Simulation summary

Formula, Space group, Case, Theory, Remark, Result
monoclinic Al2CaSiO6, Cc, Li_Ca, r2SCAN with HSE06 band edges, further charges may be stable, "ZPL position for electron capture by a center of charge 0 4.64 eV; structural relaxation energy after a defect of charge 0 captures an electron 1.44 eV; ⟨ħω⟩ (e⁻ capture, initial q = 0) 71 meV; lower limit on the Huang–Rhys factor for electron capture by a center of charge 0 20.2; classical NMP barrier (e⁻ capture, initial charge state 0) 1.77 eV; free-to-bound emission peak (radiative electron capture, initial q = 0) 3.20 eV"
gittinsite (ZrCaSi2O7), -, Li_Ca, r2SCAN with HSE06 band edges, further charges may be stable, number of unpaired electrons in the 0 charge state 1; number of unpaired electrons in the -1 charge state 0.00
orthorhombic PdP2O6, Pmna, "oxygen–phosphorus anti-site defect pair, charge: 0", r²SCAN, "ends as another defect, in which an exchanged atom lies far from the site that it was given", energy cost of swapping two nearby atoms 10.54 eV
monoclinic V3BaO8, P21/m, -, r2SCAN+U, -, theoretical min. direct gap 1.75 eV
Cu2HfSe3, C2/m, "Br on Se's site, site 4i at 0.42 0 0.65, in the growth that favours it most", r2SCAN with HSE06 band edges, -, midgap formation energy 0.81 eV
ZnO (zinc oxide), -, (N_O + V_O) complex, r²SCAN, -, "complex binding energy ((N_O–V_O)^•• from N_O^× + V_O^••, > 0 is attractive) 0.26 eV; complex binding energy ((N_O–V_O)^• from N_O′ + V_O^••, > 0 is attractive) 1.04 eV; complex binding energy ((N_O–V_O)′ from N_O′ + V_O^×, > 0 is attractive) 0.09 eV"
delta′-dititanium nitride, -, "(101) surface plane, Ti termination above TiN", r²SCAN, -, isotropic surface stress f (tensile positive) 0.8 N/m
tetragonal Zn2HgMgSe4, I-42m, "Zn_Mg, in the growth that favours it most", r2SCAN+rVV10 with HSE06 band edges, -, formation energy at the VBM for charge state +2 0.34 eV; formation energy at the VBM for charge state 0 -0.06 eV
monoclinic Au4MgY, C2/m, "(20-1) surface plane, MgAu2 termination above YAu2 and, on the other side, YAu2 termination above MgAu2", r²SCAN, -, surface energy γ̄ (mean of top and bottom surfaces) 1.20 J/m²; tensile surface stress averaged over both faces and all in-plane directions 1.8 N/m
tetragonal InPd2Y2, P4/mbm, "(100) surface plane, a half-occupied layer of In termination above Pd", r²SCAN, -, isotropic surface stress f (tensile positive) 0.6 N/m
cubic Zn3Ni2Ge, Fd-3m, "(100) surface plane, a half-occupied layer of Zn termination above Zn", r²SCAN, -, isotropic surface stress f (tensile positive) 1.2 N/m
tetragonal Ti2Tb2O5S2, I4/mmm, O_S, r2SCAN with HSE06 band edges, 4f levels left out, (+/0) thermodynamic transition level above the valence band edge 0.04 eV; (+/0) thermodynamic transition level below the conduction band edge 1.85 eV
Cd2SnGeP4, I-4, Ge vacancy, r2SCAN with HSE06 band edges, -, "ZPL position for electron capture by a center of charge +2 0.94 eV; structural relaxation energy after a defect of charge +2 captures an electron 0.52 eV; ⟨ħω⟩ (e⁻ capture, initial q = +2) 18 meV; lower limit on the Huang–Rhys factor for electron capture by a center of charge +2 29.7; classical NMP barrier (e⁻ capture, initial charge state +2) 0.08 eV; free-to-bound emission peak (radiative electron capture, initial q = +2) 0.42 eV"
Ba2MgC6O6N6, R-3, "N on O's site, in equilibrium with the phases into which the crystal would decompose", r2SCAN with HSE06 band edges, -, midgap formation energy 1.64 eV
YPtSb, F-43m, "(100) surface, ending in Pt over YSb", r²SCAN, -, work function Φ 3.81 eV
tetragonal Ag2Mg4Sr, P42/mnm, "(110) surface plane, a half-occupied layer of Mg termination above Sr2Ag2", r²SCAN, -, work function Φ 3.19 eV
hexagonal AuBaSb, P63/mmc, "(10-10) surface plane, a half-occupied layer of Ba termination above AuSb", r2SCAN+rVV10, -, work function Φ 1.77 eV
zinc blende SiGe, F-43m, "(C_Si + F_i) complex, an ordered alloy", HSE, the host may rearrange around C_Si–F_i(0); C_Si–F_i(-1) can rearrange into a lower defect, metastable (0/-) thermodynamic transition level above the valence band edge 0.51 eV; metastable (0/-) thermodynamic transition level below the conduction band edge 0.58 eV
brownmillerite dicalcium aluminate, -, "V_O, site 8c at 0.01 0.75 0.24, in the growth that favours it most", r2SCAN with HSE06 band edges, further charges may be stable, formation energy at the VBM for charge state +2 -5.11 eV; formation energy at the VBM for charge state +1 -2.16 eV; formation energy at the VBM for charge state 0 1.59 eV
monoclinic Al2GaSb3, Cc, "Fe_Ga, in the growth that favours it most", r2SCAN+rVV10 with HSE06 band edges, -, midgap formation energy 1.22 eV
α-alumina, R-3c, (Cl_O + O_i) complex, PBE0, at or just beyond a band edge in HSE06, (-/3-) thermodynamic transition level above the valence band edge 8.63 eV; (-/3-) thermodynamic transition level below the conduction band edge 0.23 eV
tetragonal AlGa4CuTe8, P-42m, "(001) surface plane, a half-occupied layer of Cu termination above 2 Te, from the bulk band edges", HSE, -, electron affinity χ 4.32 eV
tetragonal La10Se19, P42/n, "Cl_Se, site 2a at 0.25 0.25 0.25, in the growth that favours it most", r2SCAN+rVV10 with HSE06 band edges, -, midgap formation energy 0.27 eV
zinc blende SnGe, -, "V_Ge^×, Ge-rich", r²SCAN, -, energy of formation 1.89 eV
alpha-dicobalt silicide, -, dilute limit of As doping, r²SCAN, it replaces Si, solution enthalpy at the solid solubility limit 0.55 eV; volume change of the host lattice 2.9 Å³ per solute atom
hexagonal Sr3BO3P, P63/mmc, "V_B^×, B-rich", r²SCAN, -, defect formation energy (no ionic relaxation) 10.54 eV; change in net magnetic moment 3 Bohr magnetons
NASICON-type RbSn2P3O12, -, "V_O, site 18f at 0.03 0.83 0.1, in the growth that favours it most", r2SCAN with HSE06 band edges, -, formation energy at the VBM for charge state +2 -4.36 eV; formation energy at the VBM for charge state +1 -0.88 eV; formation energy at the VBM for charge state 0 1.46 eV; formation energy at the VBM for charge state -1 6.58 eV; formation energy at the VBM for charge state -2 11.77 eV
monoclinic Ga2InTe3, C2/m, "O_Te, site 4i at 0.47 0 0.68, in the growth that favours it most", r2SCAN+rVV10 with HSE06 band edges, further charges may be stable, formation energy at the VBM for charge state 0 1.38 eV; formation energy at the VBM for charge state -1 2.79 eV; formation energy at the VBM for charge state -2 4.17 eV
SnxLa1−xTe (x = 0.233), Fm-3m, randomly mixed alloy, r2SCAN+rVV10, "The cell didn't keep the structure that is given, since its atoms moved up to 1.5 Å from their sites, so its values are those of a distorted form", mean atomic volume 34.2 Å³/atom
rhombohedral Y8C3O, R-3m, -, r2SCAN+rVV10, -, energy of exfoliation 121.5 meV/Å^2; E_exf 447 meV atom⁻¹; monolayer DOS at E_F 0.72 per eV per atom; single-layer work function Φ 3.71 eV; single-layer total magnetization 1.74 μB per formula unit
rhombohedral MoCoF6, R-3, "(01-12) surface plane, a half-occupied layer of F termination above 2 F and CoMo", r2SCAN+U, -, γ_surf 0.34 J/m²
tetragonal VZnAgO4, I-4, v_Zn, r2SCAN with HSE06 band edges, further charges may be stable, "ZPL position for electron capture by a center of charge -1 1.73 eV; structural relaxation energy after a defect of charge -1 captures an electron 0.71 eV; ⟨ħω⟩ (e⁻ capture, initial q = -1) 64 meV; classical NMP barrier (e⁻ capture, initial charge state -1) 0.37 eV; free-to-bound emission peak (radiative electron capture, initial q = -1) 1.02 eV; full width at half maximum of the emission band at 300 K for electron capture at charge -1 0.54 eV"